| crystal | symmetry | system | theory | result |
|---|---|---|---|---|
| GaBNP | #156 | -3.6% biaxial strain in the (0001) plane | PET-OMat-S (machine-learned potential) | E_strained − E_unstrained 39.78 meV per atom; mean in-plane stress σ∥ (positive = tensile) -15.33 GPa |
| Sb2Se2Te | #166 | -3% uniaxial strain along [11-20], other dimensions held | PET-OMat-S+D3(BJ) (machine-learned potential) | E_strained − E_unstrained 6.132 meV per atom; axial stress under uniaxial loading (tensile positive) -2.319 GPa |
| BaTeSe2 | #99 | +1% biaxial strain in the (001) plane | PET-OMAD-S (machine-learned potential) | E_strained − E_unstrained 2.209 meV per atom; mean in-plane stress σ∥ (positive = tensile) 1.125 GPa |
| NiAs-type magnesium selenide | - | +1.5% biaxial strain in the (0001) plane, other dimensions held | AM05 | E_strained − E_unstrained 4.360 meV per atom; mean in-plane stress σ∥ (positive = tensile) 2.178 GPa |
| barium hexafluorosilicate | #166 | +1% uniaxial strain along [0001] | DFT-PBEsol | E_strained − E_unstrained 0.449 meV per atom; axial stress under uniaxial loading (tensile positive) 1.085 GPa |
| InScN2 | #166 | +2.4% biaxial strain in the (0001) plane, other dimensions held | PET-OMAD-S (machine-learned potential) | E_strained − E_unstrained 18.59 meV per atom; mean in-plane stress σ∥ (positive = tensile) 10.17 GPa |
| Ruddlesden-Popper barium orthostannate | #139 | +3% uniaxial strain along [100] | rigid-ion Morse (force field) | E_strained − E_unstrained 6.636 meV per atom; axial stress under uniaxial loading (tensile positive) 4.187 GPa |
| luzonite (Cu3AsS4) | - | +3% uniaxial strain along [100] | MACE-MPA-0 (machine-learned potential) | E_strained − E_unstrained 2.119 meV per atom; axial stress under uniaxial loading (tensile positive) 1.254 GPa |
| Al3GaN4 | #160 | -2% biaxial strain in the (0001) plane | DFT-PBEsol | E_strained − E_unstrained 13.48 meV per atom; mean in-plane stress σ∥ (positive = tensile) -10.30 GPa |
| Ga2Ag2SeSTe2 | #5 | +1% biaxial strain in the (001) plane | DFT-PBEsol | E_strained − E_unstrained 1.136 meV per atom; mean in-plane stress σ∥ (positive = tensile) 0.708 GPa |
| LiI | P-3m1 | +1% uniaxial strain along [1-100] | rVV10 | E_strained − E_unstrained 0.106 meV per atom; axial stress under uniaxial loading (tensile positive) 0.107 GPa |
| NiCu5Pt2 | #139 | -2% biaxial strain in the (100) plane | DFT-HSE06 | E_strained − E_unstrained 8.536 meV per atom; mean in-plane stress σ∥ (positive = tensile) -5.776 GPa |
| cubic indium nitride | - | -1.2% biaxial strain in the (001) plane | DFT-r2SCAN | E_strained − E_unstrained 2.138 meV per atom; mean in-plane stress σ∥ (positive = tensile) -1.715 GPa |
| rock-salt indium monotelluride | - | -1.2% biaxial strain in the (111) plane | MACE-MPA-0 (machine-learned potential) | E_strained − E_unstrained 1.362 meV per atom; mean in-plane stress σ∥ (positive = tensile) -0.592 GPa |
| MoSiGe | #153 | +1.5% biaxial strain in the (0001) plane, other dimensions held | r2SCAN+D3(BJ)-ATM | E_strained − E_unstrained 8.635 meV per atom; mean in-plane stress σ∥ (positive = tensile) 6.318 GPa |
| MgCa2N2 | #12 | -1% biaxial strain in the (001) plane | DFT-r2SCAN | E_strained − E_unstrained 1.759 meV per atom; mean in-plane stress σ∥ (positive = tensile) -1.642 GPa |
| AlInSTe | #6 | -0.5% biaxial strain in the (001) plane | DFT-PBEsol | E_strained − E_unstrained 0.196 meV per atom; mean in-plane stress σ∥ (positive = tensile) -0.243 GPa |
| zinc-blende SnGe | - | +4.5% biaxial strain in the (001) plane | GFN1-xTB (tight binding) | E_strained − E_unstrained 23.19 meV per atom; mean in-plane stress σ∥ (positive = tensile) 2.854 GPa |
| InGaAs2 | Cm | +1.5% biaxial strain in the (001) plane, other dimensions held | MACE-MPA-0 (machine-learned potential) | E_strained − E_unstrained 4.415 meV per atom; mean in-plane stress σ∥ (positive = tensile) 1.705 GPa |
| Ta4N3 | #139 | +0.8% uniaxial strain along [001] | PET-OMat-S (machine-learned potential) | E_strained − E_unstrained 1.163 meV per atom; axial stress under uniaxial loading (tensile positive) 3.926 GPa |
| rutile SnO2 | P42/mnm | +2.4% uniaxial strain along [001] | DFT-r2SCAN | E_strained − E_unstrained 6.662 meV per atom; axial stress under uniaxial loading (tensile positive) 7.404 GPa |
| L12 Co3Ta | - | -0.75% biaxial strain in the (001) plane | EAM (force field) | E_strained − E_unstrained 1.030 meV per atom; mean in-plane stress σ∥ (positive = tensile) -1.806 GPa |
| lead chloride | #11 | +0.5% biaxial strain in the (100) plane | SevenNet-l3i5 (machine-learned potential) | E_strained − E_unstrained 0.142 meV per atom; mean in-plane stress σ∥ (positive = tensile) 0.147 GPa |
| CaBaAs2 | #187 | -1% uniaxial strain along [1-100] | optB88-vdW | E_strained − E_unstrained 0.540 meV per atom; axial stress under uniaxial loading (tensile positive) -0.544 GPa |